Simulation summary

Formula, Space group, Theory, Result
SrAg2In6, No. 123, r²SCAN, permittivity at 633 nm (ε1) -27; permittivity at 633 nm (ε2) 21
AgPdIrO4, No. 74, r²SCAN, "sizes of spin moments (with spin-orbit coupling, Ir) 0.00 μB"